With r2SCAN, we obtain for W substitution for Si at the (113) TB of C54 TiSi2 (most stable site, one solute atom per 0.72 nm², with a the shortest axis and c the longest) a shortest W-Si distance from the solute of 2.62 Å, a shortest W-Ti distance from the solute of 2.66 Å, a Bader charge of the tungsten solute of -0.01 e and a Voronoi volume of the W solute of 15.1 Å³.